Calculated properties

Compound, Space group, System, Method, Remark, Result
monoclinic (P21/c) Hf0.5Zr0.5O2 with Ge on 6.25% of the cation sites, -, "clamped to the polar phase's (111) plane at -1% biaxial strain, in its own lowest orientation, one quasi-random Hf15Zr15Ge2O64 cell", r2SCAN+rVV10, the monoclinic phase is strongly distorted, density ρ 7.816 g/cm^3; effective polar phonon frequency 301 cm⁻¹
tetragonal (P42/nmc) HfO2 with Si on 6.25% of the cation sites, -, "clamped to the polar phase's (111) plane at -1% biaxial strain, in its own lowest orientation, one quasi-random Hf30Si2O64 cell", r2SCAN+rVV10, "the tetragonal cell is distorted, and is tetragonal only on average", density ρ 10.076 g/cm^3; effective polar phonon frequency 130 cm⁻¹
"m-phase Hf0.5Zr0.5O2 (P21/c), W dopant at 6.25% of cation sites, compensating cation vacancies at 3.12% of cation sites", -, "fully relaxed, single Zr15Hf14W2O64 SQS", r2SCAN+rVV10, -, density ρ 7.935 g/cm^3; effective polar phonon frequency 340 cm⁻¹
zirconium nitride, "Fm-3m, no. 225", "silicon atoms randomly occupying zirconium lattice sites, 24% of Zr sites, equivalent to 12.0 per 100 total lattice sites", PBEsol, the lattice partly rebuilt itself on relaxing, density ρ 6.54 g/cm^3; ΔV/V_0 vs. the defect-free crystal with equal site count (uncertainty ≥ 0.5 percentage points) -3.3 %
monoclinic (P21/c) ZrO2 with Sc on 12.5% of the cation sites and Nb on 12.5% of the cation sites, -, "stress-free, one quasi-random Zr24Sc4Nb4O64 cell", r2SCAN+rVV10, -, density ρ 5.676 g/cm^3; effective polar phonon frequency 344 cm⁻¹
CuAl2, I4/mcm, "randomly placed Cu atoms on Al sites, 11.9 per 100 lattice sites, or 18% of the Al sites", PBEsol, "the lattice partly rebuilt itself on relaxing; a cell changed shape, which a film might not allow", density ρ 5.19 g/cm^3; ΔV/V_0 vs. the defect-free crystal with equal site count (uncertainty ≥ 0.5 percentage points) -3.9 %
wurtzite AlN with 33.3% Sc on the cation sublattice, -, "(0001) layer biaxially strained by -3%, one Al32Sc16N48 quasirandom cell, no configurational averaging", r2SCAN+rVV10, -, density ρ 3.483 g/cm^3; effective frequency of polar phonons polarized perpendicular to c 638 cm⁻¹; effective frequency of polar phonons polarised along c 557 cm⁻¹
"P42/nmc-phase Hf0.5Zr0.5O2 whose cation sites are 6.25% Sc and whose O sites are 1.56% vacant, the vacancies compensating the dopant", -, "epitaxially strained to the (111) plane of the polar phase at -3% biaxial strain, in its own lowest-energy orientation, single Hf15Zr15Sc2O63 SQS", r2SCAN+rVV10, "the tetragonal cell is distorted, and is tetragonal only on average", density ρ 7.843 g/cm^3; effective polar phonon frequency 309 cm⁻¹